Simulation summary

B1WC predicts that FeGa3La4O12 (space group #2) has a largest atomic spin magnetic moment of 4.108 Bohr magnetons. DFT-r2SCAN gives MgS4V2 (space group #227) (parallel spin configuration) a largest atomic spin magnetic moment of 1.924 Bohr magnetons. HISS gives Ca3O9RuTiZr (space group #38) a largest atomic spin magnetic moment of 1.367 Bohr magnetons. r²SCAN-L predicts that Cl12ReTe2 (space group #2) (-1.2% strain applied along the [001] axis) has a largest atomic spin magnetic moment of 2.216 Bohr magnetons. DFT-PBEsol predicts that weberite-type CrF7Na2Ni (-1% isotropic strain within the (001) plane) has a largest atomic spin magnetic moment of 2.837 Bohr magnetons, a strain energy Es of 1.418 meV per atom and a ⟨σ∥⟩ (tension positive) of -1.409 GPa. r²SCAN+rVV10 predicts that Cr2Ga2SeS5 (space group Cm) (spins ferromagnetic) has a largest atomic spin magnetic moment of 3.069 Bohr magnetons. DFT-PBEsol gives Br4CrLi2 (space group #12) (-0.8% isotropic strain within the (010) plane) a largest atomic spin magnetic moment of 3.388 Bohr magnetons, a strain energy Es of 0.480 meV per atom and a ⟨σ∥⟩ (tension positive) of -0.338 GPa. DFT-HSE06 gives NaTbO2 (space group C2/m) (P2/m order with 50% unlike pairs) a largest atomic spin magnetic moment of 5.881 Bohr magnetons.